Computed values

Q: What does DFT-PBE give for TaMoGeSi3 (P4mm) (remark: doubtful: it includes the strain energy of another functional's geometry)?
A: The formation energy is -0.34 eV per atom.

Task: estimate the PBE+D3(BJ) result for InBNP (P-6m2).
Answer: formation energy 0.40 eV per atom

Q: What does DFT-r2SCAN give for Sr2TiLaO6 (Fm-3m)?
A: The formation energy is -3.05 eV per atom.

Q: What does optB88-vdW give for HfSi4Ti2Zr (Pmmm, no. 47) (remark: doubtful: it includes the strain energy of another functional's geometry)?
A: The formation energy is -0.42 eV per atom.

Task: estimate the SevenNet-l3i5 (machine-learned potential) result for pyrochlore Cd2O7Os2.
Answer: formation energy -1.03 eV per atom

Task: estimate the MACE-MPA-0 (machine-learned potential) result for CaHgSe3Sn (P-6, no. 174).
Answer: formation energy -0.61 eV per atom

Q: What does PBE+D3(BJ) give for Ag2InAlSe4 (Ama2) (remark: doubtful: it includes the strain energy of another functional's geometry)?
A: The formation energy is -0.41 eV per atom.

Q: What does MACE-MPA-0+D3(BJ) (machine-learned potential) give for LiO2Sb (P4mm, no. 99) (remark: doubtful: it relaxed to a cell whose proportions differ from the given one's by over 8%)?
A: The formation energy is -1.73 eV per atom.